Calculated properties

With SevenNet-0 (machine-learned potential), we obtain for tetragonal MnFeCo3Ni3 (space group P-4m2) (-1% (001) biaxial strain) a volume of 10.9 Å³/atom.

Calculations on orthorhombic Sc2AlN3 (space group Immm) (with the lattice vectors of Sc2GaN3) with PBE yield a hole mass (harmonic mean over directions) of 0.406 m_e.

Calculations on trigonal ScInN2 (space group P3m1) (-1.5% (0001) biaxial strain) with GW (G0W0@PBE) yield a theoretical band gap of 2.18 eV.

Calculations on orthorhombic SnHfSi2O8 (space group Cmmm) (with the lattice vectors of SnGeSi2O8) with HSEsol yield a theoretical band gap of 5.13 eV.

With PBEsol, we obtain for orthorhombic MgTiCl3 (space group Cmcm) (with the lattice vectors of MgZrCl3) a theoretical band gap of 0.00 eV.

With PW91, we obtain for B1 niobium carbide a density of states at the Fermi level of 0.362 states/eV per atom and a mean Fermi velocity of 8.210 10⁵ m/s.

With PBEsol, we obtain for orthorhombic RbInPdO3 (space group Imm2) (remark: doubtful) a density of states within about 0.2 eV of the Fermi level of 0.209 states/eV per atom.

With r2SCAN, we obtain for a sheet of YZrCl2 (+3.6% biaxial strain in its plane) (remark: without LO-TO splitting) a highest zone-center phonon frequency of 286 cm-1.

Calculations on ZrNbMo2N4 (space group P2/m) with PET-OMat-S (machine-learned potential) yield a shear modulus (Hill average) of 175.1 GPa and a Young's modulus (Hill average) of 437.4 GPa.

With GFN1-xTB (tight binding), we obtain for monoclinic Mo3ReS6Se2 (space group Cm) (-2.25% (100) biaxial strain, out-of-plane dimension fixed) a density of states within about 0.4 eV of the Fermi level of 0.245 states/eV per atom.

With MACE-MPA-0 (machine-learned potential), we obtain for tetragonal Sr2ZrRuO6 (space group I4/m) (remark: without LO-TO splitting) a highest zone-center phonon frequency of 720 cm-1.

Calculations on orthorhombic Zn3SeTe2 (space group Imm2) with PBEsol yield a volume of 26.0 Å³/atom.

Calculations on orthorhombic Nb2VN3 (space group Immm) (P = 4.5 GPa) with BLYP yield a net magnetic moment of 0.24 μB/atom.

With PBE, we obtain for CaNiH3 (space group Pm-3m) a formation energy of -0.53 eV/atom.

With PBE, we obtain for wurtzite gallium nitride (+2.4% (11-20) biaxial strain) (remark: doubtful) a mean electronic relative permittivity of 6.314 and a long-wavelength refractive index (mean over directions) of 2.513. In the lab, unstrained GaN (P63mc) shows a refractive index of 2.6 (at 400 nm). In the lab, unstrained GaN (wurtzite, P63mc) shows an electronic permittivity of 5.4.

Calculations on orthorhombic Au8S (space group Immm) with AM05 (remark: doubtful: it includes the strain energy of another functional's geometry) yield a formation energy of 0.29 eV/atom.